Relaxed structures from a DFT study of S on P's site at the In core of the 30° Shockley partial in InP (F-43m)

They can include metastable forms and reference structures, such as a clean host or a free molecule. Learned potentials proposed many of the starting structures, and made any amorphous part.

The defect in the dipole's cell (In288P287S, charge -1), relaxed in r2SCAN:
576
Lattice="22.3452 -20.4671 0.9988 21.172 20.4671 -0.9253 0 0 16.707" pbc="T T T"
P 13.005 9.791 -0.407
In 27.541 7.224 -0.259
P 27.513 9.776 -0.255
In 15.433 10.63 -0.275
In 29.906 10.645 -0.339
P 17.895 6.387 -0.228
P 25.141 6.373 -0.195
In 20.312 7.225 -0.192
P 20.285 9.781 -0.206
In 22.696 10.627 -0.202
P 15.467 13.195 -0.249
P 22.7 13.183 -0.161
In 17.892 14.038 -0.171
In 25.105 14.035 -0.196
In 25.215 3.819 -0.136
P 17.967 16.598 -0.076
P 25.132 16.589 -0.111
In 20.391 17.466 -0.053
In 15.858 0.441 0.035
In 22.938 0.412 0.022
P 13.521 -0.481 0.142
In 27.996 -2.984 0.232
In 13.549 -3.033 0.294
P 32.972 -3.74 0.363
In 11.178 -6.564 0.486
In 32.949 -6.325 0.482
P 11.227 -4.05 0.497
P 8.739 -7.284 0.623
In 6.348 -3.005 0.743
In 35.404 -2.923 0.847
P 6.393 -0.443 0.877
In 4.06 0.469 0.997
P 42.962 -0.441 1.103
In 40.57 0.422 1.169
P 4.404 3.003 1.246
P 35.606 -0.368 1.273
In 6.859 3.832 1.307
P 6.921 6.39 1.419
In 36.01 3.916 1.505
P 9.974 -0.638 1.644
P 35.955 6.447 1.556
In 9.361 7.207 1.617
P 11.891 2.922 1.718
S 33.52 3.174 1.706
In 31.127 7.298 1.705
P 31.132 9.836 1.734
In 11.796 10.672 1.663
In 14.302 3.824 1.845
P 14.244 6.382 1.762
P 28.754 6.392 1.829
P 16.654 9.786 1.823
In 26.309 10.628 1.841
In 28.81 3.84 1.886
P 21.525 6.375 1.904
In 16.667 7.227 1.851
In 23.933 7.224 1.894
P 23.904 9.779 1.884
In 19.073 10.63 1.881
P 19.093 13.189 1.92
P 26.306 13.182 1.878
In 21.507 14.042 1.938
P 31.266 -0.445 1.969
P 19.186 2.974 1.954
P 26.426 2.967 1.956
In 21.596 3.821 1.969
P 21.568 16.601 2.032
In 23.979 17.467 2.004
P 24.175 -0.444 2.107
In 12.245 0.412 2.145
In 19.347 0.425 2.133
In 26.572 0.412 2.068
P 16.948 -0.429 2.185
P 19.523 -17.485 2.299
In 21.936 -16.619 2.251
P 22.005 -14.062 2.335
In 24.424 -13.21 2.34
In 21.996 -6.395 2.338
P 21.928 -3.84 2.262
In 17.103 -2.98 2.299
In 24.341 -2.996 2.269
In 17.206 -13.191 2.396
P 24.445 -10.651 2.371
P 17.199 -10.641 2.425
In 19.611 -9.795 2.375
In 26.868 -9.807 2.415
P 19.583 -7.241 2.357
P 26.858 -7.246 2.383
In 14.755 -6.403 2.447
P 14.71 -3.85 2.408
P 29.233 -3.833 2.355
In 31.654 -2.959 2.39
In 33.515 0.617 2.405
In 29.281 -6.396 2.458
In 9.964 -3.101 2.483
P 31.727 -10.682 2.559
In 12.376 -9.813 2.567
P 12.359 -7.268 2.611
P 34.164 -7.216 2.598
In 7.533 -6.435 2.719
In 36.597 -6.395 2.825
P 7.561 -3.886 2.781
In 7.825 0.429 2.809
P 36.656 -3.828 2.915
In 39.109 -3.015 3.018
P 2.974 -0.44 3.104
P 39.37 -0.461 3.239
In 0.587 0.434 3.163
In 36.982 0.358 3.345
P 8.133 2.929 3.378
P 37.073 2.949 3.574
In 10.592 3.724 3.748
P 10.584 6.31 3.726
In 34.783 7.279 3.677
P 32.352 6.515 3.784
In 13 7.213 3.833
P 13.006 9.788 3.771
In 29.922 10.662 3.835
In 32.317 4.008 3.909
In 27.547 7.242 3.923
P 27.523 9.794 3.921
In 15.43 10.638 3.901
P 15.455 13.205 3.926
P 30.018 2.949 3.953
P 15.527 2.97 3.971
In 17.953 3.816 4.027
In 25.214 3.823 4.038
P 17.888 6.374 3.951
P 25.149 6.378 3.98
In 20.305 7.221 3.987
P 20.287 9.779 3.97
In 22.699 10.632 3.977
P 22.716 13.191 4.015
In 17.881 14.039 4.011
In 25.124 14.05 3.981
In 30.111 0.364 4.102
P 22.817 2.968 4.064
P 17.945 16.598 4.113
P 25.192 16.611 4.064
In 20.367 17.461 4.128
P 27.724 -0.457 4.196
P 20.583 -0.439 4.207
In 15.659 0.425 4.235
In 22.975 0.417 4.188
P 23.126 -17.475 4.336
In 25.55 -16.613 4.341
In 20.72 -2.99 4.345
In 18.311 -16.629 4.393
P 25.628 -14.055 4.433
In 20.798 -13.21 4.428
P 23.207 -7.245 4.434
In 18.38 -6.394 4.449
P 18.319 -3.842 4.38
P 25.562 -3.849 4.376
In 27.98 -3.002 4.42
P 13.221 -0.437 4.369
P 18.384 -14.067 4.473
In 28.055 -13.21 4.499
P 20.811 -10.651 4.461
P 28.091 -10.646 4.515
In 16.006 -9.796 4.527
In 23.228 -9.802 4.455
P 15.977 -7.248 4.519
In 25.627 -6.406 4.461
P 32.99 -3.729 4.539
In 13.478 -2.984 4.475
P 13.603 -10.653 4.622
In 30.52 -9.797 4.628
P 30.532 -7.22 4.566
In 11.114 -6.355 4.672
In 32.953 -6.318 4.657
P 11.061 -3.768 4.692
P 8.733 -7.256 4.799
In 6.435 -2.999 4.912
In 35.454 -2.981 5.023
P 6.737 -0.441 5.003
In 4.295 0.428 5.139
In 33.597 0.673 5.201
P 42.88 -0.444 5.292
In 40.493 0.425 5.374
P 4.441 2.982 5.412
P 35.834 -0.471 5.482
In 6.883 3.816 5.463
P 6.933 6.379 5.582
In 35.971 3.918 5.69
P 35.984 6.457 5.749
In 9.366 7.206 5.784
In 11.794 10.672 5.838
P 11.842 2.884 5.925
P 33.582 3.121 5.891
P 14.231 6.36 5.944
In 31.136 7.299 5.905
P 31.131 9.837 5.91
In 14.272 3.793 6.035
In 28.808 3.833 6.038
P 28.758 6.389 5.999
In 16.656 7.216 6.026
P 16.649 9.779 5.995
In 26.308 10.622 6.02
P 19.192 2.974 6.128
P 26.419 2.967 6.129
In 21.602 3.819 6.145
P 21.527 6.374 6.079
In 23.935 7.221 6.069
P 23.903 9.775 6.061
In 19.071 10.624 6.056
P 19.096 13.184 6.092
P 26.3 13.174 6.061
In 21.51 14.042 6.108
P 31.465 -0.386 6.175
P 21.575 16.601 6.195
In 23.985 17.476 6.161
P 16.968 -0.437 6.281
P 24.149 -0.448 6.301
In 19.361 0.424 6.268
In 26.535 0.412 6.274
In 21.916 -16.616 6.426
P 21.925 -3.84 6.448
P 19.5 -17.482 6.471
P 21.997 -14.058 6.511
In 24.415 -13.2 6.518
P 24.446 -10.642 6.546
P 19.584 -7.236 6.542
In 21.996 -6.394 6.52
P 14.71 -3.858 6.535
P 29.261 -3.813 6.529
In 17.102 -2.988 6.454
In 24.337 -2.998 6.451
In 17.219 -13.18 6.578
P 17.207 -10.631 6.612
In 19.617 -9.789 6.556
In 26.87 -9.798 6.595
P 26.867 -7.236 6.56
In 14.76 -6.41 6.605
In 29.292 -6.38 6.635
In 31.686 -2.919 6.571
In 12.098 0.399 6.564
P 31.728 -10.684 6.733
In 12.377 -9.82 6.705
P 12.361 -7.275 6.699
P 34.16 -7.217 6.775
In 7.527 -6.451 6.91
In 9.927 -3.096 6.919
In 36.594 -6.406 7.016
P 7.53 -3.906 7.002
P 36.647 -3.845 7.128
In 39.088 -3.001 7.208
P 3.003 -0.428 7.192
In 7.681 0.448 7.234
In 0.609 0.435 7.279
P 39.308 -0.445 7.462
In 36.922 0.45 7.607
P 8.088 2.966 7.58
P 9.931 -0.629 7.749
P 37.102 3.007 7.764
In 34.763 7.293 7.85
In 10.562 3.744 7.941
P 10.574 6.324 7.905
P 13.005 9.791 7.946
In 32.354 3.92 7.986
P 32.355 6.466 7.966
In 12.995 7.216 8.009
In 29.91 10.639 8.015
P 15.559 2.974 8.144
P 29.998 3 8.131
P 17.896 6.387 8.126
In 27.548 7.218 8.101
P 20.285 9.781 8.148
P 27.516 9.772 8.098
In 15.433 10.629 8.078
P 15.467 13.192 8.104
In 30.175 0.452 8.212
P 22.816 2.965 8.244
In 17.97 3.834 8.2
In 25.218 3.818 8.22
P 25.145 6.372 8.158
In 20.313 7.225 8.163
In 22.697 10.627 8.153
P 22.7 13.183 8.193
In 17.891 14.038 8.182
In 25.105 14.034 8.159
P 25.132 16.589 8.243
P 27.786 -0.437 8.341
P 17.967 16.597 8.278
In 20.39 17.466 8.3
P 20.536 -0.434 8.393
In 15.858 0.441 8.389
In 22.938 0.412 8.376
P 23.13 -17.476 8.498
In 25.557 -16.616 8.498
In 20.702 -2.985 8.523
P 13.521 -0.481 8.495
In 18.335 -16.616 8.585
P 25.63 -14.058 8.598
In 20.805 -13.203 8.61
P 20.82 -10.646 8.639
In 23.235 -9.798 8.635
P 23.217 -7.241 8.611
In 18.366 -6.388 8.627
In 25.635 -6.397 8.636
P 18.296 -3.833 8.558
P 25.577 -3.839 8.551
In 13.549 -3.033 8.648
In 27.995 -2.984 8.588
P 18.396 -14.058 8.654
In 28.061 -13.223 8.666
P 28.091 -10.656 8.689
In 15.989 -9.789 8.705
P 15.957 -7.237 8.7
P 30.529 -7.227 8.743
P 32.977 -3.742 8.721
P 13.577 -10.623 8.802
In 30.518 -9.803 8.803
In 11.178 -6.564 8.84
In 32.949 -6.325 8.836
P 11.227 -4.051 8.85
P 8.741 -7.288 8.976
In 6.348 -3.006 9.097
In 35.416 -2.932 9.204
P 6.393 -0.444 9.231
In 4.06 0.468 9.35
P 42.961 -0.442 9.455
In 40.569 0.422 9.521
P 35.619 -0.395 9.632
P 4.402 3.003 9.598
In 6.858 3.832 9.66
P 6.92 6.39 9.772
In 35.931 3.892 9.873
P 35.974 6.44 9.913
P 9.974 -0.638 9.997
In 9.361 7.206 9.97
In 11.795 10.671 10.017
P 11.891 2.922 10.072
P 33.527 3.128 10.057
P 14.243 6.382 10.116
In 31.144 7.29 10.066
P 31.134 9.832 10.089
In 14.302 3.824 10.198
In 28.824 3.826 10.248
P 28.765 6.384 10.184
In 16.667 7.227 10.205
In 23.937 7.222 10.248
P 16.653 9.786 10.177
P 23.906 9.777 10.238
In 19.073 10.63 10.235
In 26.312 10.625 10.195
P 26.307 13.18 10.231
P 31.266 -0.456 10.327
P 19.189 2.975 10.309
P 26.43 2.967 10.312
In 21.6 3.82 10.324
P 21.528 6.375 10.258
P 19.092 13.189 10.274
In 21.506 14.042 10.291
In 26.573 0.412 10.422
P 21.567 16.6 10.385
In 23.979 17.467 10.358
P 16.949 -0.428 10.538
P 24.176 -0.444 10.461
In 12.245 0.412 10.499
In 19.348 0.426 10.487
In 21.938 -16.619 10.603
P 21.929 -3.838 10.615
In 24.341 -2.995 10.622
P 19.529 -17.485 10.652
P 22.007 -14.062 10.688
In 24.425 -13.211 10.694
P 24.446 -10.652 10.724
In 19.614 -9.791 10.728
P 19.585 -7.237 10.71
P 26.857 -7.248 10.736
In 21.997 -6.393 10.692
P 29.231 -3.84 10.708
In 17.103 -2.979 10.652
In 31.651 -2.958 10.745
In 33.508 0.657 10.681
In 17.206 -13.187 10.751
P 17.205 -10.637 10.779
In 26.868 -9.809 10.768
In 14.755 -6.402 10.801
In 29.279 -6.399 10.812
P 14.711 -3.849 10.762
In 9.964 -3.101 10.836
P 31.726 -10.684 10.913
In 12.376 -9.812 10.922
P 12.359 -7.266 10.964
P 34.163 -7.218 10.951
In 7.535 -6.438 11.073
P 7.561 -3.889 11.134
In 36.598 -6.403 11.18
In 7.825 0.429 11.163
P 36.66 -3.841 11.272
In 39.108 -3.014 11.372
P 2.973 -0.44 11.458
In 0.586 0.434 11.516
P 39.371 -0.462 11.591
In 36.983 0.369 11.7
P 8.132 2.929 11.732
P 37.102 2.956 11.921
In 34.775 7.277 12.013
In 10.592 3.724 12.102
P 10.584 6.31 12.08
P 13.006 9.788 12.125
In 32.378 3.981 12.174
P 32.35 6.509 12.155
In 13 7.212 12.187
In 29.925 10.658 12.189
P 15.528 2.97 12.324
P 30.039 2.963 12.322
P 17.888 6.374 12.305
P 25.155 6.377 12.334
In 20.306 7.221 12.34
In 27.555 7.236 12.273
P 20.287 9.779 12.323
P 27.526 9.79 12.275
In 15.43 10.637 12.256
In 22.7 10.632 12.329
P 15.455 13.203 12.284
In 25.125 14.05 12.334
P 22.823 2.969 12.42
In 17.953 3.816 12.38
In 25.223 3.821 12.395
P 22.716 13.191 12.368
In 17.881 14.038 12.365
P 25.192 16.611 12.417
P 27.73 -0.455 12.547
In 22.977 0.417 12.541
In 30.116 0.381 12.452
P 17.945 16.597 12.468
In 20.366 17.461 12.482
P 20.585 -0.438 12.561
In 15.659 0.425 12.589
P 23.127 -17.475 12.691
In 18.321 -16.627 12.747
In 25.55 -16.613 12.695
P 18.32 -3.841 12.733
P 25.562 -3.848 12.729
In 20.721 -2.989 12.699
P 13.221 -0.436 12.722
P 18.392 -14.065 12.824
P 25.628 -14.056 12.787
In 20.802 -13.207 12.781
P 20.814 -10.649 12.814
In 23.23 -9.801 12.809
P 23.208 -7.244 12.788
In 18.381 -6.393 12.802
In 25.628 -6.405 12.814
In 13.478 -2.984 12.828
In 27.981 -2.999 12.77
In 28.055 -13.21 12.853
P 28.091 -10.647 12.868
In 16.006 -9.795 12.878
P 15.978 -7.247 12.872
P 30.532 -7.222 12.919
P 32.99 -3.731 12.892
P 13.605 -10.652 12.976
In 30.519 -9.798 12.981
In 11.114 -6.355 13.026
In 32.952 -6.317 13.01
P 11.06 -3.767 13.046
P 8.735 -7.259 13.153
In 6.435 -3 13.264
In 35.457 -2.983 13.372
P 6.737 -0.442 13.356
In 4.294 0.427 13.492
In 33.591 0.632 13.48
P 42.881 -0.445 13.647
In 40.494 0.424 13.724
P 35.84 -0.478 13.83
P 4.442 2.982 13.766
In 6.883 3.816 13.816
P 6.933 6.379 13.936
In 35.962 3.909 14.013
P 35.984 6.45 14.087
In 9.366 7.206 14.138
P 33.585 3.084 14.232
In 11.795 10.673 14.192
P 11.842 2.884 14.278
P 14.23 6.36 14.298
In 31.137 7.299 14.253
P 31.132 9.838 14.271
In 14.272 3.793 14.388
In 28.821 3.832 14.387
P 21.527 6.374 14.432
P 28.761 6.389 14.358
In 16.656 7.216 14.38
In 23.935 7.221 14.42
P 16.649 9.778 14.35
P 23.903 9.775 14.414
In 19.071 10.624 14.409
In 26.308 10.622 14.37
P 19.096 13.184 14.445
P 26.3 13.174 14.414
P 31.466 -0.391 14.524
P 19.193 2.974 14.481
P 26.429 2.968 14.491
In 21.602 3.82 14.497
In 21.51 14.042 14.461
P 21.576 16.601 14.549
In 23.986 17.476 14.514
P 16.968 -0.437 14.635
In 19.362 0.424 14.622
In 26.539 0.413 14.622
P 24.151 -0.447 14.655
P 19.507 -17.483 14.829
In 21.921 -16.616 14.784
P 21.926 -3.84 14.802
In 17.102 -2.988 14.808
In 24.338 -2.997 14.803
P 21.999 -14.058 14.866
In 17.218 -13.183 14.923
In 24.416 -13.2 14.872
P 24.445 -10.643 14.9
In 19.617 -9.79 14.908
In 26.87 -9.799 14.948
P 19.584 -7.236 14.895
P 26.865 -7.237 14.913
In 21.996 -6.394 14.873
P 14.71 -3.857 14.888
P 29.256 -3.817 14.88
In 31.678 -2.919 14.917
In 12.098 0.399 14.918
P 17.207 -10.633 14.963
In 14.76 -6.409 14.958
In 29.29 -6.382 14.987
P 31.728 -10.684 15.087
In 12.376 -9.818 15.054
P 12.361 -7.274 15.053
P 34.16 -7.216 15.128
In 7.527 -6.45 15.262
In 9.927 -3.096 15.273
In 36.593 -6.403 15.372
P 7.53 -3.906 15.355
P 36.644 -3.84 15.485
P 3.004 -0.428 15.546
In 39.087 -3.002 15.562
In 0.61 0.435 15.633
In 7.682 0.448 15.587
P 39.312 -0.446 15.817
In 36.925 0.44 15.942
P 8.088 2.967 15.933
P 9.93 -0.629 16.103
P 37.094 2.999 16.098
In 32.336 3.941 16.248
In 34.772 7.299 16.177
In 10.562 3.744 16.294
P 10.574 6.325 16.259
P 32.364 6.471 16.33
In 12.996 7.217 16.363
In 30.177 0.44 16.549
P 15.558 2.974 16.497
P 30.014 2.994 16.501
P 22.813 2.965 16.598
In 17.968 3.834 16.552
P 20.536 -0.434 16.746
P 27.787 -0.435 16.696
P 23.133 -17.476 16.856
In 18.337 -16.616 16.935
In 25.559 -16.615 16.853
P 18.296 -3.833 16.912
P 25.577 -3.838 16.904
In 20.702 -2.986 16.876
P 18.392 -14.058 17.005
P 25.631 -14.058 16.952
In 20.804 -13.204 16.963
In 28.062 -13.223 17.02
P 28.091 -10.656 17.042
P 20.819 -10.647 16.992
In 23.234 -9.798 16.988
P 23.216 -7.241 16.965
In 18.366 -6.388 16.98
In 25.635 -6.397 16.99
In 15.991 -9.789 17.055
P 15.957 -7.237 17.053
P 30.528 -7.226 17.096
P 13.577 -10.621 17.153
In 30.518 -9.802 17.157
